rev-vdW-DF2 predicts that an ordered monolayer of the phosphonic acid C18H39O3P (R-PO(OH)2 → RPO3H* + H*, R = octadecyl, H* on a surface anion) on (-111) face of bare monoclinic HfO2 (packing density 2.29 molecules/nm², 1 per supercell) (remark: this kind of calculation missed its lab check; such tilts were far too large; protons moved, so the layer isn't quite the equation's product) has a tilt of the tails from the surface normal of 67 degrees.

rev-vdW-DF2 gives an ordered monolayer of the alkyne C6H10 (R-C≡CH → RCC* + ½ H2, R = butyl) on clean W(110) (packing density 4.72 molecules/nm², 1 per supercell) (remark: this kind of calculation missed its lab check; such tilts were far too large) a tilt of the tails from the surface normal of 41 degrees.

rev-vdW-DF2 gives an ordered monolayer of the sulfonic acid C6H6O3S (R-SO3H → RSO3* + ½ H2, R = phenyl) on clean Cu(111) (packing density 3.64 molecules/nm², 1 per supercell) (remark: this kind of calculation missed its lab check; such tilts were far too large) a tilt of the tails from the surface normal of 38 degrees.

rev-vdW-DF2 gives an ordered monolayer of the amine C8H19N (R-NH2 → RNH2*, R = octyl) on clean Mo(110) (packing density 4.77 molecules/nm², 1 per supercell) (remark: this kind of calculation missed its lab check; such tilts were far too large) a tilt of the tails from the surface normal of 31 degrees.